MoSi2 (space group #139), silicon vacancy (V(Si)); r²SCAN + transition-state theory with r²SCAN vibrations (remark: this method missed its lab check on diffusion in compounds); log10 of the defect's own diffusion coefficient in cm²/s at 300 °C (along c) -12.9
Al3Ir (space group #194), iridium vacancy (V(Ir)); r²SCAN + transition-state theory with r²SCAN vibrations (remark: this method missed its lab check on diffusion in compounds; its lowest form is Al vacancy plus Al on Ir's site; a lower path may exist; may depend on the cell's size; may not be converged with the cell's size; uses lower magnetic states in which it wasn't relaxed; the crystal distorts easily, so it may depend on the cell); log10 of the defect's own diffusion coefficient in cm²/s at 300 °C (along c) -31.2